orthorhombic CaAg₂GeF₈ (Cmmm, no. 65), (010)-oriented surface, 11.4-Å-thick slab | HISS | calculated bandgap: 4.88 eV
monoclinic Sr₂Ta₂O₇ (strontium tantalum oxide) (C2/m, no. 12) | GGA-PBEsol | formation enthalpy: -3.04 eV atom⁻¹
tetragonal intermetallic Rh₈Sn (I4/mmm, no. 139) | PET-OMAD-S (machine-learned potential) | formation enthalpy: -0.09 eV atom⁻¹
tetragonal intermetallic IrPd₂Zn₅ (I4/mmm, no. 139), neutral iridium vacancy (V_Ir), 32-atom supercell | r²SCAN | mean radial displacement of the defect's first coordination shell (positive outward): 0.029 Å | max. displacement of host atoms: 0.074 Å
monoclinic MgSn₅Te₆ (magnesium tin telluride) (C2/m, no. 12), (010)-oriented surface, 13.2-Å-thick slab | rVV10 | electron affinity χ: 4.16 eV
CsMnTe2 (P-1), Cd substituting for Mn, 1 in 8 | r²SCAN (remark: doubtful: the moment doesn't fit the electron count, so bands are partly filled on this k-mesh) | total spin moment ms of the cell: 3.833 μB | highest spin moment of any atom: 4.102 μB
monoclinic intermetallic TaNbMoAl₉ (Cm, no. 8), neutral aluminum vacancy (V_Al) (next to 8 Al, 2 Nb and 2 Ta), 36-atom supercell | MS-B86bl | electronic density of states near the Fermi level (within about 0.4 eV): 0.243 states/eV per atom | total spin moment ms of the cell: 0.002 μB | highest spin moment of any atom: 0.000 μB
rhombohedral YLuO₃ (yttrium lutetium oxide) (R3c, no. 161), (112̄0)-oriented surface, 11.4-Å-thick slab | HSE | E_surf: 1.39 J m⁻²
orthorhombic LaRhGe₂ (lanthanum rhodium germanide) (Cmcm, no. 63), (001)-oriented surface, 8.7-Å-thick slab | HSE | calculated bandgap: 0.00 eV
trigonal VHfTaC₃ (vanadium hafnium tantalum carbide) (P3m1, no. 156), neutral hafnium vacancy (Vac_Hf) (site 1 of 2), 48-atom supercell | rSCAN | electronic density of states near the Fermi level (within about 0.4 eV): 0.276 states/eV per atom
monoclinic Pb₃SSe₂ (C2/m, no. 12) | WC | calculated bandgap: 0.28 eV
triclinic LiNaPb₂BrCl₅ (P1, no. 1) | GGA-PBEsol | enthalpy of mixing ΔH_mix from the R3 end members LiNaPb₂Cl₆ and LiNaPb₂Br₆: 0.085 meV/atom | mh* (harmonic average over directions): 1.870 m_0